{"formula": "PdZn3", "sg": "I4/mmm", "case": "(100) surface, 7.5 Å film", "xc": "optB88-vdW", "work function [eV]": 4.4}
{"formula": "Pd2CaGeP", "sg": "Fmm2, No. 42", "xc": "r2SCAN", "density [g/cc]": 6.689, "average nearest-neighbor distance [angstrom]": 2.558, "average bond length from Pd to its 4 closest atoms [angstrom]": 2.487}
{"formula": "GaCu8Y3", "sg": "Cm, No. 8", "case": "Pd replacing Cu (site 2 of 4), on 1 of 24 sublattice sites", "xc": "HSE06", "remark": "doubtful: it includes the strain energy of another functional's geometry", "substitution energy E_sub [eV]": -1.4}
{"formula": "NiIr3", "sg": "P4/mmm, No. 123", "case": "(110) face, thickness t = 3.8 Å", "xc": "r²SCAN+rVV10", "near-Fermi-level density of states (DOS, window half-width ≈ 0.2 eV) [states/eV per atom]": 1.754}